formula & system & theory & remark & result \\
\hline
amorphous SiO$_{2}$ surface model (OH coverage = 4.1 nm⁻²) & band of the bend of OH bonded to Si (mixed with the Si-O stretch of OH bonded to Si; motion of the slab's own bonds; the lower in wavenumber of 2 such; 5 modes per cell) at the reacting site before the step O-H* + HfCl4 → O-HfCl3* + HCl, computational cell 1.5 nm² in area & PBEsol & such values missed their lab check in r2SCAN+rVV10; one small patch, and a learned potential made the glass & harmonic freq. (intensity-weighted avg.) 869 1/cm \\
clean (0001) surface of cobalt & band of the C-H stretch of CH bonded to two C and two Co (one mode per cell) at the reacting site after the step aniline → NHPh* + H* (aniline dissociates at a bond to H), computational cell 0.8 nm² in area & rev-vdW-DF2 & such values missed their lab check in r2SCAN+rVV10; the product may have lower forms & wave number (harmonic) 2904 1/cm \\
A-La$_{2}$O$_{3}$ & Si$_\text{La}$–V$_\text{O}$ pair, charge +3, at a 4-fold site of O, 6-fold site of O and a 4-fold site of O, C1 symmetry, local vibrational mode: the 4th highest of 4 & r2SCAN & its lab check passed, but had no case like this & wave number within the harmonic approximation 766 1/cm; wavenumber ν̃ in the harmonic approximation (Si-30 replacing Si-28 on the defect's Si site) 758 1/cm \\
β-Si$_{3}$N$_{4}$(0001) surface terminated with 6.0 NH$_{2}$ and 6.0 NH per nm² & band of the Si-N stretch of NH2 bonded to Si (mixed with the motion of the slab's own bonds; rock of NH2 bonded to Si; 7 modes per cell) at the reacting site after the step N-MoF5* + N2H4 → N-MoF4(NHNH2)* + HF (earlier: MoF6 binds at N-H and loses F as HF; one surface proton had also moved), computational cell 1.5 nm² in area & r2SCAN+rVV10 & such values missed their lab check in r2SCAN+rVV10; the product may have lower forms & harmonic freq. (intensity-weighted avg.) 875 1/cm; harmonic vibrational frequency upon H-to-D isotopic substitution 809 1/cm \\